Simulation summary

tetragonal V₂AlO₄ in I4₁/amd, (101)-oriented surface, terminated by a half-occupied layer of V over Al by r²SCAN => surface relaxation Δz of the outer V atoms (relative to the slab center, outward positive) -0.07 Å
orthorhombic InCa₃P₃ in Pnma, native P interstitial, under the most favorable growth conditions for the defect by r2SCAN with HSE06 band edges (remark: further charges may be stable) => ΔE_f(q = +3) with the Fermi energy at the VBM 0.53 eV, ΔE_f(q = +2) with the Fermi energy at the VBM 0.77 eV, ΔE_f(q = +1) with the Fermi energy at the VBM 1.03 eV, ΔE_f(q = 0) with the Fermi energy at the VBM 1.67 eV, ΔE_f(q = -1) with the Fermi energy at the VBM 3.02 eV, ΔE_f(q = -2) with the Fermi energy at the VBM 5.08 eV
rhombohedral ScLi₂IO₆ in R3, N substituting for O, Wyckoff site 9b, x = 0.01, y = 0.38, z = 0.45, at equilibrium with the host's decomposition phases by r2SCAN with HSE06 band edges => defect formation energy at mid-gap 5.57 eV
monoclinic Mo₂KO₂Cl₇ in C2/c, (110)-oriented surface, terminated by O (out of OCl) over Cl (out of OCl) and Mo by r2SCAN+U+rVV10 => isotropic surface stress f (tensile positive) 0.0 N/m
hexagonal Mo₃WSe₂S₆ in P6̄m2, vacant S site, 2g site at (0, 0, 0.31), under growth conditions most favorable to the defect by r2SCAN+rVV10 with HSE06 band edges => ΔE_f(q = 0) with the Fermi energy at the VBM 1.80 eV, ΔE_f(q = -1) with the Fermi energy at the VBM 2.65 eV, ΔE_f(q = -2) with the Fermi energy at the VBM 3.65 eV
face-centered cubic metallic rhodium, single arsenic impurity atom by r²SCAN (remark: it replaces Rh) => solution energy E_sol (elemental solute reference) -0.27 eV, heat of solution ΔH_sol at the solubility limit 1.30 eV, relaxation volume ΔV_rel 0.9 Å³ per solute atom, binding energy E_b of the most strongly bound adjacent solute–vacancy pair 0.29 eV
Sr5CaTe6 in C2/m, (010) surface, ending in Sr2Te2 over SrCaTe2 by r2SCAN+rVV10 => surface energy per unit area 0.75 J/m^2
tetragonal aluminum nitride in P4₂/mnm, (001)-oriented surface, terminated by AlN over AlN, from the bulk band edges by r²SCAN => E_vac − E_CBM 1.64 eV; vs measured: AlN (P63mc): electron affinity = 1.9 eV